crystal & symmetry & theory & remark & result \\
\hline
gold rhenium oxide (AuReO$_4$) & I4$_1$/a, #88 & DFT-PBEsol & doubtful & hole conductivity effective mass (directional harmonic mean) 1.515 m_e \\
Cd$_3$Zn$_3$Se$_3$TeS$_2$ & Cm, #8 & revPBE & - & hole conductivity effective mass (directional harmonic mean) 0.270 m_e; ΔE$_{mix}$ vs. R3m CdZnSeTe and R3m CdZnSeS -2.059 meV per atom \\
Bi$_2$InSbTe$_6$ & Pm, #6 & r2SCAN+D3(BJ) & doubtful & hole conductivity effective mass (directional harmonic mean) 0.232 m_e \\
W$_2$MoS$_4$Se$_2$ & Cm, #8 & PBE+D3(BJ) & - & hole conductivity effective mass (directional harmonic mean) 0.715 m_e \\